{"formula": "a bilayer of H-WSTe (Te-W-S from the bottom) on MoSe2 sliding from AbA BcB to AbA CaC stacking", "case": "sites lettered from the bottom, anions in capitals, strained to a common lattice", "xc": "DFT-LDA", "remark": "not checked against measurements", "maximum interlayer shear stress for sliding out of AbA CaC stacking [MPa]": 692}
{"formula": "bare hexagonal La2O3(0001)", "case": "reaction La* + SnCl4(g) → [1 Sn in La's place, with 1 Cl adsorbed]* + LaCl3(g) at a top La atom (originally bonded to 6 O), 1.20 nm² cell", "xc": "ωB97M-V//r2SCAN+rVV10", "remark": "not checked against measurements", "reaction energy for the conversion step [eV]": 0.58}
{"formula": "beta-Ga2O3", "sg": "C2/m", "case": "interstitial W", "xc": "r2SCAN meta-GGA", "QTAIM charge of the W atom with the defect in the +6 charge state [e]": 3.15, "QTAIM charge of the W atom with the defect in the +5 charge state [e]": 2.87, "QTAIM charge of the W atom with the defect in the +4 charge state [e]": 2.45, "QTAIM charge of the W atom with the defect in the +3 charge state [e]": 2.30, "QTAIM charge of the W atom with the defect in the +2 charge state [e]": 1.88}
{"formula": "cubic boron nitride", "case": "C atom occupying a B lattice site, charge state +1, free-carrier scattering neglected", "xc": "r2SCAN + T-matrix and Boltzmann transport", "remark": "this method missed its lab check on dopants that give free carriers; the defect's scattering is probably a little low", "lattice contribution to the thermal conductivity at 300 K with 1 × 10¹⁷ defects per cm³ [W/m·K]": 814, "κph (T = 300 K, n_def = 1 × 10¹⁸ cm⁻³) [W/m·K]": 814, "κL at 300 K with 1 × 10¹⁹ defects/cm³ [W/m·K]": 809, "kph (300 K, defect conc. 1e20 cm⁻³) [W/m·K]": 767, "κL at 300 K with 1 × 10²¹ defects/cm³ [W/m·K]": 567}
{"formula": "an isolated pair of neutral Sr and Ru atoms", "case": "lowest electronic state found, relative to the separate atoms", "xc": "scalar-relativistic LDA", "remark": "not checked against measurements", "pair potential V(r) at r = 1.4 Å [eV]": 22.98, "pair potential V(r) at r = 1.5 Å [eV]": 12.24, "pair potential V(r) at r = 1.6 Å [eV]": 5.592, "pair potential V(r) at r = 1.8 Å [eV]": -0.599, "pair potential V(r) at r = 2 Å [eV]": -2.288, "pair potential V(r) at r = 2.2 Å [eV]": -2.684}
{"formula": "bixbyite In2O3", "sg": "Ia-3", "case": "Mo on In's site, C2-symmetric In site, charge +3, no free-carrier scattering, 1e20 defects/cm³", "xc": "r2SCAN + T-matrix and Boltzmann transport", "remark": "this method missed its lab check on dopants that give free carriers", "lattice thermal conductivity κL at 300 K in the mass-only approximation for defect scattering [W/m·K]": 13.4}
{"formula": "non-crystalline SiO₂ with 4.1 surface OH groups per square nanometer", "case": "reaction [C2H3O2]* + Mo(CO)6 → [C2H3O2]Mo(CO)5* + CO at a full inhibitor layer of acetic acid (bound by AcOH + OH* → C2H3O2* + H2O; 3.4 per nm²), 1.45 nm² supercell", "xc": "rev-vdW-DF2//r2SCAN+rVV10", "remark": "not checked against measurements; one patch of a glass that a learned potential made; the slab has a lower form", "reaction energy from the separated reactants to the adsorbed products [eV]": 0.30, "ΔE_rxn (separated reactants → separated products) [eV]": 0.48}
{"formula": "non-crystalline In–Ga–Zn oxide with [In]:[Ga]:[Zn] = 3:1:1", "case": "Zn atom (bonded to 4 O; to 5 O without the defect; 2.27 Å from the defect) at an O vacancy holding two H (charge +2; as one H on metal and a hydroxyl; the missing O was bonded to 1 In and 3 Zn; nearest metals In at 2.0 Å, Zn at 2.1 Å, Zn at 2.3 Å, Zn at 2.8 Å and Zn at 3.1 Å)", "xc": "r2SCAN meta-GGA", "remark": "not checked against measurements; a learned potential made the glass; without the cell's charged background, about 0.2 eV higher per unit of positive charge; with the core hole its sign may differ", "Zn 1s binding energy shift in the initial-state approximation, relative to the Zn mean in the pristine film [eV]": 0.50, "Zn 1s binding energy shift in the initial-state approximation, relative to the same atom without the defect [eV]": 0.46}
{"formula": "a free-standing (-111) film of 6 cation layers cut from monoclinic (P21/c) ZrO2", "case": "bare, doped with 1 Ti for Zr per 44 Å² cell, dopants in the outermost cation layer", "xc": "r2SCAN+rVV10", "remark": "not checked against measurements", "energy of solution of rutile TiO₂ with formation of monoclinic ZrO₂ [eV per Ti]": 0.226, "change in vacuum-level offset upon doping (face nearer the dopants minus far face) [eV]": 0.20}
{"formula": "GaN(0001), with OH on three in four of the top Ga atoms and H2O on the rest", "case": "reaction OH* + BuSH → SBu* + H2O (BuSH = butanethiol), 1.05 nm² cell, gas at 10 Pa", "xc": "transition-state theory on optB88-vdW//r2SCAN+rVV10", "remark": "not checked against measurements; other bonds change too; the polar slab has an unscreened field; the slab has a lower form", "Arrhenius activation energy for product desorption into the gas phase at 250 °C [eV]": 0.46, "log10 k_des (k_des in s⁻¹) for the gaseous product at 250 °C": 12.1}
{"formula": "monoclinic ordered Ga₀.₁₂₅Al₀.₈₇₅N", "sg": "Cm", "case": "Cd atom occupying a Ga lattice site, ordered phase of the alloy", "xc": "r2SCAN meta-GGA", "number of unpaired electrons in the 0 charge state": 1, "number of unpaired electrons in the -1 charge state": 0.0}
{"formula": "isolated neutral Ti–I diatomic system", "case": "vs. Ecm, classical scattering on the repulsive part of V(r), lowest state found", "xc": "scalar-relativistic Hartree-Fock", "remark": "not checked against measurements", "cross section for momentum transfer at an energy of 100 eV [Å²]": 5.01, "cross section for momentum transfer at an energy of 300 eV [Å²]": 2.99, "cross section for momentum transfer at an energy of 1000 eV [Å²]": 1.50, "cross section for momentum transfer at an energy of 3000 eV [Å²]": 0.759}